Simulation summary

1. BaSrCu<sub>2</sub>S<sub>2</sub>F<sub>2</sub> [No. 99]: DFT-r2SCAN electronic dielectric constant 5.01, lattice contribution to the static dielectric constant 8.00, optical index n 2.24, birefringence 0.345, below-gap reflectance 0.146, electronic part of the polarisability (α<sub>el</sub>) 19.5 Å³ per formula unit
2. LaMoO<sub>4</sub> [No. 88]: DFT-HSE06 electronic dielectric constant 4.44, optical index n 2.11, birefringence 0.028, below-gap reflectance 0.127, electronic part of the polarisability (α<sub>el</sub>) 10.9 Å³ per formula unit
3. BaSbF<sub>5</sub> [No. 57]: DFT-r2SCAN electronic dielectric constant 2.47, lattice contribution to the static dielectric constant 5.24, optical index n 1.57, birefringence 0.048, below-gap reflectance 0.050, electronic part of the polarisability (α<sub>el</sub>) 9.66 Å³ per formula unit
4. CoSb2F8 [C2/m]: DFT-HSE06 electronic dielectric constant 2.41, optical index n 1.55, birefringence 0.088, below-gap reflectance 0.047, electronic part of the polarisability (α<sub>el</sub>) 13.9 Å³ per formula unit
5. Y<sub>2</sub>Te<sub>2</sub>S [No. 72]: r²SCAN and r²SCAN+rVV10 electronic dielectric constant 8.41, lattice contribution to the static dielectric constant 11.4, optical index n 2.90, birefringence 0.145, below-gap reflectance 0.237, electronic part of the polarisability (α<sub>el</sub>) 24.8 Å³ per formula unit
6. Cd(H<sub>2</sub>PO<sub>3</sub>)<sub>2</sub>·H<sub>2</sub>O [No. 2]: DFT-HSE06 electronic dielectric constant 2.52, optical index n 1.59, birefringence 0.070, below-gap reflectance 0.051, electronic part of the polarisability (α<sub>el</sub>) 13.0 Å³ per formula unit
7. vanadium pentoxide [No. 12]: DFT-HSE06 electronic dielectric constant 4.55, optical index n 2.13, birefringence 0.408, below-gap reflectance 0.131, electronic part of the polarisability (α<sub>el</sub>) 11.6 Å³ per formula unit [observed: V2O5 (Pmmn): electronic permittivity 4, refractive index 2.42]
8. CsSbS2 [P21/c]: r²SCAN and r²SCAN+rVV10 electronic dielectric constant 5.21, lattice contribution to the static dielectric constant 11.4, optical index n 2.28, birefringence 0.427, below-gap reflectance 0.153, electronic part of the polarisability (α<sub>el</sub>) 17.9 Å³ per formula unit
9. Zn<sub>2</sub>CrF<sub>6</sub> [No. 14]: DFT-HSE06 electronic dielectric constant 2.28, optical index n 1.51, birefringence 0.055, below-gap reflectance 0.041, electronic part of the polarisability (α<sub>el</sub>) 8.06 Å³ per formula unit
10. orthorhombic perovskite barium hafnium sulfide: DFT-r2SCAN electronic dielectric constant 6.27, lattice contribution to the static dielectric constant 14.9, optical index n 2.50, birefringence 0.221, below-gap reflectance 0.184, electronic part of the polarisability (α<sub>el</sub>) 18.6 Å³ per formula unit
11. Sr<sub>4</sub>CoRe<sub>2</sub>O<sub>12</sub> [No. 166]: DFT-HSE06 electronic dielectric constant 4.67, optical index n 2.16, birefringence 0.027, below-gap reflectance 0.135, electronic part of the polarisability (α<sub>el</sub>) 31.2 Å³ per formula unit
12. ScZn3P3 [P63/mmc]: DFT-r2SCAN (remark: has imaginary modes) electronic dielectric constant 13.8, optical index n 3.71, birefringence 0.016, below-gap reflectance 0.332, electronic part of the polarisability (α<sub>el</sub>) 24.7 Å³ per formula unit, maximum polar LO phonon wavenumber 398 1/cm
13. α-ruthenium tetraphosphide [No. 14]: DFT-HSE06 electronic dielectric constant 13.6, optical index n 3.69, birefringence 0.059, below-gap reflectance 0.328, electronic part of the polarisability (α<sub>el</sub>) 14.9 Å³ per formula unit
14. BaSn<sub>2</sub>O<sub>3</sub> [No. 5]: DFT-r2SCAN electronic dielectric constant 4.98, lattice contribution to the static dielectric constant 8.25, optical index n 2.23, birefringence 0.039, below-gap reflectance 0.145, electronic part of the polarisability (α<sub>el</sub>) 17.4 Å³ per formula unit
15. calcium scandium germanate [No. 230]: DFT-r2SCAN electronic dielectric constant 3.54, lattice contribution to the static dielectric constant 7.90, optical index n 1.88, birefringence 0.000, below-gap reflectance 0.094, electronic part of the polarisability (α<sub>el</sub>) 26.8 Å³ per formula unit
16. CaFeF<sub>6</sub> [No. 2]: r²SCAN+U and HSE06 electronic dielectric constant 2.45, lattice contribution to the static dielectric constant 4.37, optical index n 1.56, birefringence 0.042, below-gap reflectance 0.048, electronic part of the polarisability (α<sub>el</sub>) 8.57 Å³ per formula unit
17. La2ReO5 [I4/m]: DFT-HSE06 electronic dielectric constant 4.55, optical index n 2.13, birefringence 0.061, below-gap reflectance 0.131, electronic part of the polarisability (α<sub>el</sub>) 15.6 Å³ per formula unit
18. Ca<sub>2</sub>YNbO<sub>6</sub> [No. 14]: DFT-r2SCAN electronic dielectric constant 4.27, lattice contribution to the static dielectric constant 35.0, optical index n 2.07, birefringence 0.029, below-gap reflectance 0.121, electronic part of the polarisability (α<sub>el</sub>) 16.3 Å³ per formula unit
19. Ba<sub>2</sub>CaC<sub>6</sub>O<sub>6</sub>N<sub>6</sub> [No. 148]: DFT-r2SCAN electronic dielectric constant 3.20, lattice contribution to the static dielectric constant 5.04, optical index n 1.79, birefringence 0.310, below-gap reflectance 0.080, electronic part of the polarisability (α<sub>el</sub>) 26.2 Å³ per formula unit
20. Bi6Cr2O15 [Ccc2]: DFT-r2SCAN electronic dielectric constant 4.80, lattice contribution to the static dielectric constant 17.2, optical index n 2.19, birefringence 0.102, below-gap reflectance 0.139, electronic part of the polarisability (α<sub>el</sub>) 49.0 Å³ per formula unit
21. Sr<sub>2</sub>NiRhO<sub>6</sub> [No. 87]: r²SCAN+U and PBEsol+U electronic dielectric constant 14.5, lattice contribution to the static dielectric constant 12.4, optical index n 3.81, birefringence 0.019, below-gap reflectance 0.341, electronic part of the polarisability (α<sub>el</sub>) 23.4 Å³ per formula unit
22. Bi<sub>2</sub>MgS<sub>4</sub> [No. 12]: DFT-HSE06 electronic dielectric constant 7.95, optical index n 2.82, birefringence 0.349, below-gap reflectance 0.227, electronic part of the polarisability (α<sub>el</sub>) 28.5 Å³ per formula unit
23. Cu2InAlSe3S [P1]: DFT-r2SCAN electronic dielectric constant 8.07, lattice contribution to the static dielectric constant 2.49, optical index n 2.84, birefringence 0.048, below-gap reflectance 0.230, electronic part of the polarisability (α<sub>el</sub>) 29.7 Å³ per formula unit
24. CdVO3Cl [Pnma]: DFT-HSE06 electronic dielectric constant 3.75, optical index n 1.94, birefringence 0.083, below-gap reflectance 0.102, electronic part of the polarisability (α<sub>el</sub>) 11.3 Å³ per formula unit